Simulation summary

formula, symmetry, system, functional, remark, result
"S_W in WSi2(112) (tetragonal, Si-terminated, site depth 1.2 Å)", -, relaxed S position: off-site, rev-vdW-DF2, "metastable, as the impurity lies over 1 eV lower away from the site", height h of S above the top atoms of the bare surface -0.67 Å; off-centre displacement of the sulfur atom 1.20 Å; shortest d(S–Si) 2.30 Å; Bader effective charge of S -1.18 e; maximum atomic displacement d_max in the host 0.96 Å
"TiN (100), bare", -, "H2O adsorbed on a full inhibitor layer of acetic acid (bound by AcOH → C2H3O2* + ½ H2; 5.6 per nm²), A = 1.78 nm², P = 10 Pa", transition-state theory on r2SCAN+rVV10, this method missed its lab check on layers' densities and losses, "log₁₀ of the equilibrium fractional surface coverage of the undissociated molecule at 250 °C, reactions excluded -4.9"
SiO2/Si(001) (model 3), -, model's 87 Si atoms bonded to four Si in the Si in a stack, PBEsol on HSE06 geometries, atoms' shifts narrowly missed their lab check; one small model of the interface; the frozen core made Si's shifts 12% too large in test molecules, mean Si 2p chemical shift (initial state) from the average binding energy in the bulk-like Si region -0.04 eV; min. initial-state Si 2p CLS (vs. Si interior average) -0.48 eV; maximum initial-state contribution to the Si 2p binding-energy shift relative to the average line in the Si interior 0.20 eV
an isolated pair of neutral Li and Xe atoms, -, "lowest electronic state found, spin-unrestricted", scalar-relativistic r2SCAN, -, net number of unpaired electrons at 0.8 Å 1; net number of unpaired electrons at 0.9 Å 1; net number of unpaired electrons at 1 Å 1; net number of unpaired electrons at 1.1 Å 1; net number of unpaired electrons at 1.2 Å 1; net number of unpaired electrons at 1.3 Å 1
"sliding α-In2Se3 vdW bilayer (outer cation planes fourfold coordinated, initial stacking AbBcA BaCcB, final stacking AbBcA CbAaC)", -, "anion positions in capital letters, lowest atomic plane first", rev-vdW-DF2, "not checked against measurements; a layer's own planes slip at some shifts, so it may keep its form only by symmetry; sensitive to the choice of valence shells; a change to the β form may be easier than sliding", barrier height along the sliding path 23.88 meV per unit cell; areal sliding energy barrier 1.676 meV Å⁻²
Al(CH3)2Cl* dissociation into Al(CH3)Cl* and CH3* on Mo(321), -, -, rev-vdW-DF2, "this method missed its lab check; a lower path, on which other bonds change too, may exist; it probably has a faster way to split; further bonds break past the saddle", "ETS − EIS, with the adsorbed reactant as initial state 0.29 eV; energy of the activated complex relative to the reactant in the gas phase -2.45 eV"
α-cristobalite SiO2(101) with 4.9 single silanols per nm², -, "reaction O-H* + Si2H6 → O-SiH2(SiH3)* + H2 (first ligand exchange), 1.63 nm² cell", transition-state theory on r2SCAN+rVV10, this method missed its lab check on barriers, base-10 logarithm of the forward reaction rate constant (s⁻¹) from the adsorbed complex at 300 °C -2.3; base-10 logarithm of the forward reaction rate constant (s⁻¹) from the adsorbed complex at 400 °C -0.3
Ti5Si3(0001) slab with one N atom substituted at the Si site 5.1 Å below its Si/Ti-terminated surface, -, -, rev-vdW-DF2, -, height h of N above the top atoms of the bare surface -5.22 Å; off-centre displacement of the nitrogen atom 0.62 Å; shortest d(N–Ti) 2.05 Å; Bader effective charge of N -1.64 e; maximum atomic displacement d_max in the host 0.25 Å
perovskite-structured LaLuO3, -, "(001) thin film, -1% in-plane biaxial strain, P21/m, pseudocubic setting with a ≤ b, single domain, clamped cell, 0 K", r2SCAN+rVV10 with PBEsol's Born charges and ε∞, not checked against measurements, "effective dielectric constant perpendicular to the film plane over a ±1 MV/cm field range 29.2; change in out-of-plane polarization from 0 to 1 MV/cm 2.50 μC cm⁻²; ESD (1 MV/cm, field normal to film) 1.26 J/cm³"
gas-phase dissociation GaCl2(OSiMe3)⁺ → GaCl(OSiMe3) + Cl⁺, -, -, ωB97M-V//ωB97X-D3(BJ), not checked against measurements, 0 K dissociation energy 7.91 eV
gas-phase dissociative ionization e⁻ + Sn(O)Me → SnO⁺ + CH3 + 2 e⁻, -, -, CCSD(T)//ωB97X-D3(BJ), not checked against measurements, thermodynamic threshold energy at 0 K 10.18 eV
wurtzite-type AlN with lithium substituted on 12.5% and tantalum on 12.5% of the cation sites, -, "cell and ions relaxed to zero stress, single Al36Li6Ta6N48 SQS cell", r2SCAN, the same calculation in HSE06 missed its lab check, calculated energy band gap (counting any defect levels) 0.33 eV
the reaction cyclo[C(CH3)CH2CH2CHCH]* → MeCpH* + H* on Al/Sc-terminated Al3Sc(111), -, MeCpH: 1-methylcyclopentadiene, rev-vdW-DF2, not checked against measurements, ΔE_rxn (species adsorbed separately) -0.12 eV
gallium arsenide GaAs, -, "interstitial Ir, net magnetization 1 μB (q = +2), 2 μB (q = +1)", r2SCAN, the spin is unsure; such energies were too low in their lab check, vertical emission energy for radiative electron capture at charge state +2 0.78 eV; vertical photoionization energy for electron emission from charge state +1 0.95 eV; vertical photoionization energy for hole emission from charge state +2 0.18 eV
Tc + Pd system (two neutral atoms in free space), -, "lowest electronic state found, relative to the separated-atom limit", scalar-relativistic Hartree-Fock, not checked against measurements, two-body interaction energy at 1.3 Å separation 49.12 eV; two-body interaction energy at 1.4 Å separation 32.21 eV; two-body interaction energy at 1.5 Å separation 22.02 eV; two-body interaction energy at 1.6 Å separation 15.12 eV; two-body interaction energy at 1.8 Å separation 6.221 eV; two-body interaction energy at 2 Å separation 2.111 eV
Si, -, "B-Fe pair (B_Si–Fe_i), charge +1, spin 2, about Cs symmetry, nucleus: Fe with 1 B at 2.17 Å and 9 Si at 2.44 to 2.87 Å, part of the defect and with the most spin", PBEsol on HSE06 geometries, "transition-metal guests' couplings missed their lab check; the orbital term is left out, and may be large", A_iso(⁵⁷Fe) -8.70 MHz; anisotropic ⁵⁷Fe hyperfine coupling constant b (A∥ = a + 2b) 1.08 MHz
orthorhombic intermetallic Mg2Hg, "Pnma, #62", "structure optimized with r2SCAN, axes chosen so that c > a > b", HSE06, -, "(ρ₀λ)_a, constant mean free path 12.6 ×10⁻¹⁶ Ω m²; resistivity–mean free path product for transport along b, constant-λ approximation 12.7 ×10⁻¹⁶ Ω m²; product of bulk resistivity and electron mean free path for current along c, with constant mean free path 12.8 ×10⁻¹⁶ Ω m²; resistivity times electron mean free path (same λ for all states, from the directional mean of the conductivity) 12.7 ×10⁻¹⁶ Ω m²"
orthorhombic GeAsSe, "Pnna, #52", Br substituting for Se, DD-RSH-CAM, -, "shortest Br–Ge bond length, q = +1 2.45 Å; distance of the Br atom from the lattice site, charge +1 0.15 Å; shortest Br–Ge bond length, q = -1 2.34 Å; distance of the Br atom from the lattice site, charge -1 0.13 Å"
"amorphous Si3N4, surface groups: 4.3 NH2/nm² + 4.3 NH/nm²", -, "reaction [C2H3O2]* + Hf(MeCp)2Me(OMe) → Me* + [C2H3O2]Hf(MeCp)2(OMe) (Hf(MeCp)2Me(OMe) = methoxo(methyl)bis(methylcyclopentadienyl)hafnium) at a full inhibitor layer of acetic acid (bound by AcOH + NH2* → C2H3O2* + NH3; 4.3 per nm²), less one molecule per cell,, simulation cell cross-section 1.16 nm²", rev-vdW-DF2//r2SCAN+rVV10, not checked against measurements; its edge-sharing tetrahedra may be unusually reactive; one patch of a glass that a learned potential made; the slab has a lower form, "ΔE, separated reactants → adsorbed products -1.42 eV; reaction energy between isolated reactants and isolated products -0.69 eV"
monoclinic HfO2, P21/c, "Be on Hf's site, charge -2, Be relaxed off the site, like an interstitial beside a vacancy, no free-carrier scattering, 1e20 defects/cm³", HSE06 (partly with r2SCAN force constants) + T-matrix and Boltzmann transport, the same calculation in r2SCAN missed its lab check on dopants that give free carriers; the defect's scattering is probably a little low; the host's anharmonic force constants fit less well than usual, average inverse phonon lifetime due to defects at 1.5 THz 12 ns⁻¹; average inverse phonon lifetime due to defects at 2 THz 37 ns⁻¹; average inverse phonon lifetime due to defects at 3 THz 74 ns⁻¹; average inverse phonon lifetime due to defects at 4 THz 82 ns⁻¹; average inverse phonon lifetime due to defects at 6 THz 100 ns⁻¹; average inverse phonon lifetime due to defects at 8 THz 95 ns⁻¹
F loss from adsorbed MoNF to give MoN* and F* on β-Mo2N(001) with Mo/N termination, -, -, harmonic transition-state theory on rev-vdW-DF2, this method missed its lab check on barriers, "log10(kf/s⁻¹) at 200 °C 0.2; log10(kf/s⁻¹) at 300 °C 2.4; log10(kf/s⁻¹) at 400 °C 4.0; log₁₀(k_−1/s⁻¹), reverse step, per site with θ = 1 for each reacting adsorbate, T = 300 °C 8.8"
Nb(NH2)3⁺ formation from gas-phase NbO(NH2)3 (e⁻ + NbO(NH2)3 → Nb(NH2)3⁺ + O + 2e⁻), -, -, r2SCAN-D4//ωB97X-D3(BJ), not checked against measurements; a structure keeps a stray imaginary mode, thermodynamic threshold energy at 0 K 13.67 eV
Cu, -, Zn substitutional, PBEsol, this method missed its lab check, "one third of the trace of the isotropic elastic dipole tensor, Tr(P)/3 (positive if the defect expands the lattice) 1.9 eV"
Si_Mo at the (112)[1-10] symmetric tilt grain boundary in C11b MoSi2, -, "substituting on the most compressed Mo site, one antisite atom per 0.82 nm²", r2SCAN, not checked against measurements; the antisite atom relaxes over 1 Å off that site, ΔE_seg from a substitutional site in bulk MoSi2 (negative = attractive) -2.31 eV
"NiCp2 adsorbed on bare Ge(100), with buckled dimers (p(2×2))", -, "undissociated, 0.78 molecules/nm²", r2SCAN+rVV10, "partly dissociated, with a bond stretched by over 18%", "shortest Ni-Ge bond length between adsorbate and surface 2.31 Å; shortest C-Ge bond length between adsorbate and surface 2.07 Å; largest change in Ni–C bond distance upon adsorption 1.266 Å; largest C-C bond length change, adsorbed minus free molecule 0.078 Å; largest change in C–H bond distance upon adsorption 0.014 Å"
wurtzite Al0.75Sc0.25N with Hf on 8.33% of the cation sites and C on 8.33% of the anion sites, -, "stress-free, one quasi-random Al32Sc12Hf4C4N44 cell", r2SCAN, the same calculation in r2SCAN+rVV10 missed its lab check, squared thickness-mode coupling factor k_t² 16.3 %
"hydroxylated hexagonal La2O3(0001) (rearranged, surface OH) with 5.0 HCl/nm² adsorbed", -, 1.20 nm^2 surface supercell, r2SCAN+rVV10, "a rebuilt layer, which a real surface needn't reach", "initial mean Bader charge on lifted surface La with 3 bonds to added Cl 2.15 e; mean Bader charge after the modification, lifted surface La bonded to 3 Cl of the added atoms 2.15 e; mean bond length before surface treatment for the retained back bonds to oxygen of a lifted surface lanthanum atom binding 3 added Cl 2.470 Å; mean interatomic distance r(La–O) in the modified structure for intact back bonds of outward-displaced surface La coordinated by 3 added Cl 2.510 Å"
amorphous 1:4:1 indium-gallium-zinc oxide, -, "O atom (neighbours Ga at 1.87 Å (which has 4 O), Ga at 2.04 Å (6 O), In at 2.08 Å (5 O)), defect-free quenched configuration #2", r2SCAN ΔSCF, not checked against measurements; a learned potential made the glass, ΔEB(O 1s) with respect to the pristine-film O average -0.19 eV
vapor-phase ligand metathesis of ZrCl4 with SiH2Cl2 giving ZrHCl3 and SiHCl3, -, -, CCSD(T)//ωB97X-D3(BJ), not checked against measurements, enthalpy change from reactants to products at 298 K 109.6 kJ mol⁻¹
Ta(HN(CH3)2)(N(CH3)2)N adsorbed on N-terminated ε-TaN(10-11), -, -, r2SCAN+rVV10//rev-vdW-DF2, the same calculation in rev-vdW-DF2 missed its lab check, "reaction energy to form it from solid tantalum and gaseous CH4, NH3 and H2 -0.31 eV"
Ag, Fm-3m, "free-standing 2.37 nm thick (111) film, 10 atomic layers, 300 K, current along [1-21]", PBEsol on rescaled r2SCAN geometries, not checked against measurements, Sharvin conductance per width GSh/W at a Fermi-level offset of -0.2 eV 25.3 G₀/nm; Sharvin conductance per width GSh/W at a Fermi-level offset of -0.1 eV 25.6 G₀/nm; Sharvin conductance per width GSh/W at a Fermi-level offset of +0.1 eV 26.1 G₀/nm; Sharvin conductance per width GSh/W at a Fermi-level offset of +0.2 eV 26.5 G₀/nm
3C-SiC (F-43m) with B on 6.25% of the C sites (3.0×10²¹ cm⁻³), -, "periodic array of neutral dopants, at the undoped r2SCAN lattice, no spin-orbit coupling", LAK on r2SCAN geometries, not checked against measurements, shift with doping of the lowest-lying state of the split conduction band minimum (CBM) 0.111 eV; unfolded spectral weight of the lowest component of the split conduction band minimum 67 %; change in energy on doping of the second-lowest level arising from the conduction band edge splitting 0.167 eV; unfolding weight of the second CBM sublevel in order of increasing energy 33 %